MgZrFe4 in F-43m by r2SCAN => atomic volume 14.4 A^3/atom